We ran r²SCAN+rVV10 on C15H11N5O [P-1] and found that its C 2p orbital occupancy per atom is 2.8, its centre of gravity of the occupied C 2p states with respect to the top of the valence band is -4.83 eV, its H 1s orbital occupancy per atom is 0.7, its centre of gravity of the occupied H 1s states with respect to the top of the valence band is -5.76 eV, its O 2p orbital occupancy per atom is 3.8 and its centre of gravity of the occupied O 2p states with respect to the top of the valence band is -5.92 eV.

We ran r2SCAN on SrLaIn [P3m1, No. 156] and found that its La 5d orbital occupancy per atom is 2.2, its mean energy of the filled lanthanum 5d states measured from the Fermi level is -1.22 eV, its La 4f orbital occupancy per atom is 0.1, its mean energy of the filled lanthanum 4f states measured from the Fermi level is -0.59 eV, its In 5s orbital occupancy per atom is 1.4 and its mean energy of the filled indium 5s states measured from the Fermi level is -5.02 eV.